When Ag substituting for In in CrCo2In in Fm-3m (1 in 8) is calculated with r2SCAN, the density of states within about 0.4 eV of the Fermi energy is 1.080 states/eV per atom, the spin polarisation of the electronic states near the Fermi level is 8.47 %, the cell spin magnetic moment is 33.22 Bohr magnetons and the highest spin moment of any atom is 2.240 Bohr magnetons.
We ran HSE06 on an aluminum dopant on a mercury site (Al_{Hg}) (site 2 of 2) in CuHgSeBr in Pmma (1 in 8) and found that its calculated largest energy gap near the Fermi level is 0.968 eV and its calculated HOMO-LUMO energy gap ΔE_HL is 0.000 eV.
We ran LDA on the (101) surface of Hf-Ti-Cu compound HfTiCu in P4/mmm (11.7 Å film) (remark: doubtful: it includes the strain energy of another functional's geometry) and found that its surface energy per unit area is 2.66 J/m^2.
We ran r2SCAN on the (112̄0) surface of hafnium zirconium nitride (HfZrN) in P3m1 (14.5 Å film) and found that its density of states within about 0.2 eV of the Fermi energy is 0.675 states/eV per atom.
When a neutral missing scandium atom (v_{Sc}) (14-fold site) in Sc-Ru-Pt compound Sc₃RuPt₂ in P4/mmm (24-atom cell, from the pure elements) is calculated with r2SCAN (remark: doubtful), the formation energy is 3.72 eV.
We ran HSE06 on a vanadium dopant on a molybdenum site in Ta-Mo compound Ta₃Mo₂ in I4/mmm (1 in 10) and found that its density of states within about 0.4 eV of the Fermi energy is 0.758 states/eV per atom.
When a neutral missing platinum atom (v_{Pt}) (4-fold site) in Ca-Pt-Cu-Al compound Ca₂Pt₃CuAl₄ in P4̄m2 (30-atom cell, from the pure elements) is calculated with r2SCAN+SOC (remark: doubtful: it includes the strain energy of another functional's geometry), the formation energy is 2.40 eV.
We ran r2SCAN on a (110) film of Ru-Pt compound RuPt₃ (about 10 Å thick ({100} on the underlying cubic axes), with Ni for the outermost Pt) (remark: doubtful) and found that its calculated band gap is 0.00 eV.
When the (111) surface of lithium platinum hydride (Li₂PtH₆) in Fm3̄m (11.4 Å film) is calculated with WC, the calculated minimum direct energy gap is 3.579 eV.
We ran r2SCAN on Mg2Pd8Zn in P4/mmm and found that its cell parameter a is 3.969 Å and its lattice parameter c is 10.84 Å.
When the Cs-K-Li-Bi compound Cs₃K₂LiBi₂ in R3̄m is calculated with r2SCAN, the volume is 44.1 Å3/atom.
We ran PBEsol on a neutral missing germanium atom (v_{Ge}) in Sn₄GeSi₃ in P1 (32-atom cell, from the pure elements) and found that its formation energy is 0.87 eV.